1. one Cl atom on free-standing monolayer h-BN with a Stone–Wales defect, binding site reached from the upper side, the two sides of the relaxed defect differing: HSE06-D3(BJ) on r2SCAN+rVV10 geometries (remark: bonds of the sheet break open; new bonds form within the sheet; the atom heals the defect) total magnetic moment 1 Bohr magnetons, calculated occupied–unoccupied gap at the Brillouin-zone centre (72-atom periodic sheet) 1.71 eV
2. V (space group Im3̄m), tensile axis ∥ [100], all other σij = 0: DFT (r2SCAN) (remark: past the first instability in r2SCAN) ε_trans along [010] at ε_axial = +7.5% -2.4 %, ε_trans along [010] at ε_axial = +10% -3.1 %, ε_trans along [010] at ε_axial = +12.5% -3.8 %, ε_trans along [010] at ε_axial = +15% -4.5 %, ε_trans along [010] at ε_axial = +17.5% -5.2 %, ε_trans along [010] at ε_axial = +18.8% -5.6 %
3. perovskite-structured SrZrO₃ with 1 vacancy on the Zr sublattice and 2 on the O sublattice per 8 f.u., stress-free P1 cell, most stable ordering found, pseudocubic frame with a ≤ b ≤ c: DFT (LDA) (remark: not checked against measurements; the perovskite cell is partly reconstructed) lattice parameter a 3.964 Å, lattice parameter b 4.133 Å, unit-cell dimension c 4.192 Å, formula-unit volume 68.66 Å^3, average bond angle at the anions bridging octahedra 152.4 deg, largest cell-angle deviation Δθ_max from 90° 0.7 deg
4. Nb cluster of 4 atoms on β-Si₃N₄(101̄0) carrying 4.5 NH₂/nm² and 4.5 NH/nm², lowest in energy among the heaped or upright isomers: r2SCAN+rVV10 closest Nb···Nb contact within the cluster 2.52 Å, shortest distance to a surface H atom 2.14 Å, Q_Bader of the cluster 0.45 e, total Hirshfeld spin moment of the cluster 0.1 Bohr magnetons, binding energy of the cluster to the surface, relative to the free cluster in the same frozen geometry (positive if bound) 3.34 eV
5. F_O defect in a-In-Ga-Zn-O with a cation ratio of In:Ga:Zn = 3:1:1: DD-PBE0 (remark: a learned potential made the glass; not checked against measurements; a lower hop is often missed; one hop doesn't show how mobile it is) site-to-site σ of the lowest single-hop barrier, F moving in charge state +1 0.71 eV
6. bare Al(111) substrate, ordered monolayer of the alcohol C12H26O (R-OH → RO* + ½ H2, R = dodecyl), grafting density 4.84 molecules/nm², 1 per simulation cell: r2SCAN+rVV10 on rev-vdW-DF2 geometries (remark: this kind of calculation missed its lab check; such changes were mostly too negative; a thicker slab binds a little more weakly) change in work function after coating (Δφ) -2.37 eV
7. amorphous In-Ga-Zn oxide (In:Ga:Zn = 1:2:1), O atom (bonded to 2 In and 2 Ga; 3.90 Å from the defect) at interstitial H (charge +1; as a hydroxyl; nearest metals Zn at 2.4 Å, Ga at 2.4 Å, In at 2.6 Å, In at 2.6 Å and In at 2.7 Å): HSE06 on r2SCAN geometries (remark: such values missed their lab check; a learned potential made the glass) ¹⁷O quadrupole coupling C_Q (eQV_zz/h) 4.46 MHz
8. a-SiBCN (8 at.% H, Si₂₈B₂₄N₅₄C₈H₁₀ supercell), reaction B-N + HBr → B-Br + H-N of one molecule with one B-N bond, one B–N bond (1.45 Å, chosen for a low saddle-point energy), B under attack 3-fold coordinated by N, leaving N shared by 1 H and 2 B at 104° and 118° to the bond: r2SCAN+rVV10 (remark: this method missed its lab check on reaction energies; the glass is a bond-switching model; this glass's gap and easiest reactions may be those of defects; the molecule splits at another bond first; the attacked bond doesn't fully break) change in Gibbs free energy on reaction at 1 bar per gaseous species and 25 °C -0.95 eV, change in Gibbs free energy on reaction at 1 bar per gaseous species and 400 °C -0.33 eV, change in Gibbs free energy on reaction at 1 bar per gaseous species and 900 °C 0.48 eV
9. vanadium solute at the Σ11[11̄0](113) symmetrical tilt grain boundary in face-centered cubic copper, one impurity atom per 0.85 nm²: DFT (r2SCAN) (remark: not checked against measurements) solute segregation energy at the as-cleaved fracture surface, no redistribution to more stable sites, relative to a substitutional site in bulk Cu (negative means attraction to the surface) 0.16 eV
10. Re at the coincidence interface of Cu(111) with β-Si3N4(0001), one solute atom per 0.50 nm², matched at 9:1 surface cells, rotated by 0°, Si3N4 strained by -0.3% and -0.3%: DFT (r2SCAN) (remark: this method missed its lab check; an idealized interface, with no sites tried inside the Si3N4; the fracture surfaces are metastable; the conductor would break within itself first; holds only for this coverage, as the guest rebuilds the face; includes a transfer of charge that parted faces wouldn't have) change in ideal work of separation per segregant atom, Rice-Wang thermodynamic model, segregant on the Si₃N₄ fracture surface (negative if embrittling) -0.32 eV, change in Griffith work of interfacial separation due to the solute, per unit area, solute on the Si₃N₄ free surface after cleavage -0.10 J/m2
11. Si diffusing along a symmetric Σ5 (210)[001] tilt boundary in BCC molybdenum: DFT (r2SCAN) (remark: this method missed its lab check; may depend on the cell's width) Em(Si_i) along [12̄0], interstitial or interstitialcy 2.29 eV
12. initially bare cubic TaN(100) after substitution of 7.8 N per nm², each by 2 O, reaction N(surface) + 2 H2O(g) → 2 O(surface) + NH3(g) + 1/2 H2(g), simulation cell with a 0.77 nm² cross-section parallel to the surface: r2SCAN+rVV10 (remark: not checked against measurements; a rebuilt layer, which a real surface needn't reach; r2SCAN+rVV10's magnetism here may be an artefact; the slab may be too thin; the starting surface has a lower form) mean reaction energy between zero coverage and this coverage -2.91 eV, ΔEr averaged over the coverage interval starting at 5.2 nm⁻² and ending at this coverage -1.86 eV
13. cubic diamond (C), W substitutional, charge state +2, W relaxed off-center: DFT (r2SCAN) tungsten–carbon separation (3 closest C atoms neighbouring W or its initial position) 1.83 Å, spring constant for stretching between tungsten and each of the 3 closest carbon atoms adjacent to it or to its initial position 40.3 eV/Å², d(W–C) for the 4th closest C atom among the neighbours of W and of its initial site 2.09 Å, longitudinal spring constant between tungsten and its 4th nearest carbon atom among the neighbors of its relaxed and initial positions 11.5 eV/Å²
14. conversion of surface-bound HCOOH to surface-bound HCOO and one H adatom on Rh(211) with acac preadsorbed at an areal density of 1.7 nm⁻², 1.78 nm² cell, acac: acetylacetonate: rev-vdW-DF2 stretched O-H bond length in the TS geometry (bond breaking) 1.53 Å, TS imaginary mode frequency with a frozen slab (absolute value) 241 cm^-1, q_Bader(ads) at the TS -0.37 e, ZPE correction to the forward barrier -0.19 eV
15. amorphous Si2N2O with 1.7 NH2, 3.4 OH and 3.4 NH per nm², etch step (*NH)(*O)Si(OH)2 + H2O(g) → (*O)Si(OH)3 + *NH2 (H2O breaking the Si-N back bond; once the site has reacted with 1 H2O), at the Si that starts bonded to O at 1.62, O at 1.63, O at 1.66 and N at 1.71 Å, whose 1.71 Å bond breaks, 1.18 nm² cell: RPBE//r2SCAN+rVV10 (remark: not checked against measurements; its edge-sharing tetrahedra may be unusually reactive; one patch of a glass that a learned potential made; one site of one small amorphous model; the surface is metastable, as it has a lower form) reaction energy ΔEr (product relative to isolated reactants) 1.41 eV
16. SiCl(NH₂)₃ + NH₃ → Si(NH₂)₄ + HCl (gas-phase protonolysis): transition-state theory with Eckart tunneling on ωB97M-V//ωB97X-D3(BJ) (remark: this method missed its lab check on rates) log₁₀ of the rate coefficient in cm³ molecule⁻¹ s⁻¹ at 100 °C in the high-pressure limit -18.2, log₁₀ of the rate coefficient in cm³ molecule⁻¹ s⁻¹ at 200 °C in the high-pressure limit -17.3, log₁₀ of the rate coefficient in cm³ molecule⁻¹ s⁻¹ at 300 °C in the high-pressure limit -16.8, log₁₀ of the rate coefficient in cm³ molecule⁻¹ s⁻¹ at 400 °C in the high-pressure limit -16.3